DFT results

- (111) face of bare nickel, ordered monolayer of the phosphonic acid C11H25O3P (R-PO(OH)2 → RPO3H* + ½ H2, R = undecyl), coverage 3.21 molecules nm⁻², 1 per surface cell: rev-vdW-DF2 (remark: not checked against measurements; uncertain by about 0.2 μB) change in the ferromagnetic slab's spin moment on coating 0.1 μB per molecule